[r2SCAN with HSE06 band edges] tetragonal MoIn₂O₆ (space group #136), native molybdenum interstitial (remark: further charges may be stable): number of unpaired electrons per defect of charge +6 = 0.00, number of unpaired electrons per defect of charge +5 = 1
[r2SCAN with HSE06 band edges] Ba4MgSi2N6 (space group Fddd), Si on Mg's site (remark: further charges may be stable): number of unpaired electrons per defect of charge +2 = 0.00, number of unpaired electrons per defect of charge +1 = 1, number of unpaired electrons per defect of charge 0 = 0.00
[r2SCAN+rVV10 with HSE06 band edges] tetragonal CdMgGe₂As₄ (space group #82), oxygen substitutional on arsenic: number of unpaired electrons per defect of charge +1 = 0.00, number of unpaired electrons per defect of charge 0 = 1, number of unpaired electrons per defect of charge -1 = 0.00
[r2SCAN with HSE06 band edges] 24R-carborundum, aluminum substitutional on carbon, on the 3a site, fractional coordinates 0, 0, 0.24 (remark: further charges may be stable): number of unpaired electrons per defect of charge +3 = 0.00, number of unpaired electrons per defect of charge 0 = 1, number of unpaired electrons per defect of charge -1 = 0.00
[r2SCAN with HSE06 band edges] monoclinic bismuth pyrotitanate (space group #12), titanium vacancy defect (remark: further charges may be stable): number of unpaired electrons per defect of charge +4 = 0.00, number of unpaired electrons per defect of charge +3 = 1, number of unpaired electrons per defect of charge +2 = 0.00, number of unpaired electrons per defect of charge 0 = 2, number of unpaired electrons per defect of charge -1 = 1, number of unpaired electrons per defect of charge -2 = 0.00
[r2SCAN+rVV10 with HSE06 band edges] orthorhombic AlHg₂CuTe₄ (space group #31), iron substitutional on copper: number of unpaired electrons per defect of charge +1 = 4, number of unpaired electrons per defect of charge 0 = 3
[r2SCAN with HSE06 band edges] tetragonal ZrMgN₂ (space group #141), nickel substitutional on zirconium (remark: further charges may be stable): number of unpaired electrons per defect of charge 0 = 0.00, number of unpaired electrons per defect of charge -1 = 1, number of unpaired electrons per defect of charge -2 = 2
[r2SCAN with HSE06 band edges] monoclinic HfO2 (space group P21/c), B on Hf's site: number of unpaired electrons per defect of charge +3 = 0.00, number of unpaired electrons per defect of charge 0 = 1, number of unpaired electrons per defect of charge -1 = 0.00
[r2SCAN with HSE06 band edges] trigonal Zn₂SrBaO₂Se₂ (space group #156), lithium substitutional on strontium (remark: further charges may be stable): number of unpaired electrons per defect of charge 0 = 1, number of unpaired electrons per defect of charge -1 = 0.00
[r2SCAN with HSE06 band edges] trigonal barium metaantimonate (space group #162), antimony vacancy defect: number of unpaired electrons per defect of charge +1 = 0.00, number of unpaired electrons per defect of charge 0 = 1, number of unpaired electrons per defect of charge -1 = 0.00, number of unpaired electrons per defect of charge -2 = 1, number of unpaired electrons per defect of charge -3 = 0.00, number of unpaired electrons per defect of charge -4 = 1
[r2SCAN with HSE06 band edges] kesterite ZnAg₂SiSe₄, silver-on-zinc antisite defect: number of unpaired electrons per defect of charge 0 = 1, number of unpaired electrons per defect of charge -1 = 0.00
[r2SCAN with HSE06 band edges] kappa-aluminium oxide, aluminum vacancy defect, on the 4a site, fractional coordinates 0.18, 0.35, 0.2: number of unpaired electrons per defect of charge +2 = 1, number of unpaired electrons per defect of charge +1 = 0.00, number of unpaired electrons per defect of charge -2 = 1, number of unpaired electrons per defect of charge -3 = 0.00